First-principles data

When C solutes at the asymmetric Σ75 52.2° (3 -4 0)/(2 -11 10) interface in fcc Cu (putative ground state, 8.34 solutes/nm²) is calculated with LAK + Landauer transport (remark: the same calculation in r2SCAN missed its lab check on pure metals' clean boundaries; the solute changed the boundary's structure; a lower structure may exist), the ΔRA relative to the clean boundary is 0.393 fΩ m², the AR is 0.595 fΩ m², the mean electron reflection probability is 40.9 % and the Landauer conductance per unit cross-sectional area is 0.6887 ×10¹⁵ S/m².
When the Σ7(321)[-111] symmetric tilt GB of CsCl-type RuAl with Al replacing Ru (boundary loaded with 3.0 solute atoms per nm²) is calculated with r2SCAN + Landauer transport (remark: this method missed its lab check on pure metals' clean boundaries; may not be converged), the ΔRA relative to the clean boundary is 0.36 fΩ m², the AR is 1.48 fΩ m², the mean electron reflection probability is 67.0 % and the Landauer conductance per unit cross-sectional area is 0.4515 ×10¹⁵ S/m².
When Ni at the (10-12)[1-210] symmetric tilt grain boundary in hcp Ru (substituting for Ru, 5.84 solute atoms per nm²) is calculated with LAK + Landauer transport (remark: the same calculation in r2SCAN missed its lab check on pure metals' clean boundaries; may not be converged), the ΔRA relative to the clean boundary is -0.091 fΩ m², the AR is 0.459 fΩ m², the mean electron reflection probability is 44.5 % and the Landauer conductance per unit cross-sectional area is 0.9701 ×10¹⁵ S/m².
We ran r2SCAN + Landauer transport on C at the asymmetric 52.2° grain boundary (3 -4 0)/(2 -11 10) (Σ75) in fcc Ir (lowest arrangement found, 1.8 solute atoms per nm²) (remark: this method missed its lab check on pure metals' clean boundaries) and found that its ΔRA relative to the clean boundary is 0.024 fΩ m², its AR is 0.611 fΩ m², its mean reflection coefficient for electrons arriving from the (3 -4 0) grain is 55.6 %, its mean reflection coefficient for electrons arriving from the (2 -11 10) grain is 55.0 % and its Landauer conductance per unit cross-sectional area is 0.9050 ×10¹⁵ S/m².
When B at the Σ9 (114)[1-10] symmetric tilt boundary in body-centred cubic W (interstitially segregated, 4.69 solute atoms per square nanometre) is calculated with r2SCAN + Landauer transport (remark: this method missed its lab check on pure metals' clean boundaries; the functionals differ widely on the added resistance; may not be converged), the ΔRA relative to the clean boundary is 0.24 fΩ m², the AR is 1.56 fΩ m², the mean electron reflection probability is 57.6 % and the Landauer conductance per unit cross-sectional area is 0.3685 ×10¹⁵ S/m².
We ran PBEsol + Landauer transport on Ru at the Σ11 (113)[1-10] STGB in fcc Rh (Rh-site substitution, solute areal density 1.19 nm⁻²) (remark: the same calculation in r2SCAN missed its lab check on pure metals' clean boundaries; the solute hardly binds there; the solute's site lies off the boundary plane; may not be converged) and found that its ΔRA relative to the clean boundary is 0.013 fΩ m², its AR is 0.214 fΩ m², its mean electron reflection probability is 33.5 % and its Landauer conductance per unit cross-sectional area is 1.561 ×10¹⁵ S/m².
We ran PBEsol + Landauer transport on B at the Σ9 (221)[1-10] symmetric tilt grain boundary in bcc Mo (interstitial, 1.12 solute atoms per nm²) (remark: the same calculation in r2SCAN missed its lab check on pure metals' clean boundaries; may not be converged) and found that its ΔRA relative to the clean boundary is 0.038 fΩ m², its AR is 0.884 fΩ m², its mean electron reflection probability is 52.3 % and its Landauer conductance per unit cross-sectional area is 0.5914 ×10¹⁵ S/m².
When (110)-twinned MnP-type NiSi with Si replaced by Ru at the twin boundary (boundary loaded with 1.47 solute atoms per nm²) is calculated with LAK + Landauer transport (remark: the same calculation in r2SCAN missed its lab check on pure metals' clean boundaries; may not be converged), the ΔRA relative to the clean boundary is 0.47 fΩ m², the AR is 1.66 fΩ m², the mean electron reflection probability is 49.8 % and the Landauer conductance per unit cross-sectional area is 0.3006 ×10¹⁵ S/m².
When the C11b MoSi2 (112)[1-10] symmetric tilt GB with Sn on Si sites (boundary loaded with 1.22 solute atoms per nm²) is calculated with PBEsol + Landauer transport (remark: the same calculation in r2SCAN missed its lab check on pure metals' clean boundaries; may not be converged; sensitive to the cell, as the crystal has few channels), the ΔRA relative to the clean boundary is -4.1 fΩ m², the AR is 9.62 fΩ m², the mean electron reflection probability is 58.1 % and the Landauer conductance per unit cross-sectional area is 0.06042 ×10¹⁵ S/m².
When Cl substituting for Si at the Σ9 (221)[1-10] symmetric tilt grain boundary in fluorite CoSi2 (boundary loaded with 2.36 solute atoms per nm²) is calculated with r2SCAN + Landauer transport (remark: this method missed its lab check on pure metals' clean boundaries; may not be converged), the ΔRA relative to the clean boundary is -0.13 fΩ m², the AR is 1.86 fΩ m², the mean electron reflection probability is 60.1 % and the Landauer conductance per unit cross-sectional area is 0.3239 ×10¹⁵ S/m².
We ran LAK + Landauer transport on Ni substituting for Si at the (011) twin boundary in C54 TiSi2 (3.53 solute atoms per nm², with a the shortest axis and c the longest) (remark: the same calculation in r2SCAN missed its lab check on pure metals' clean boundaries; may not be converged) and found that its ΔRA relative to the clean boundary is 1.13 fΩ m², its AR is 1.94 fΩ m², its mean electron reflection probability is 54.4 % and its Landauer conductance per unit cross-sectional area is 0.2804 ×10¹⁵ S/m².
When Al substituting for Ni at the Σ9 (221)[1-10] symmetric tilt grain boundary in CsCl-type NiAl (1.35 solute atoms per nm²) is calculated with LAK + Landauer transport (remark: the same calculation in r2SCAN missed its lab check on pure metals' clean boundaries; a lower structure may exist; may not be converged), the ΔRA relative to the clean boundary is -0.050 fΩ m², the AR is 1.13 fΩ m², the mean electron reflection probability is 54.5 % and the Landauer conductance per unit cross-sectional area is 0.4815 ×10¹⁵ S/m².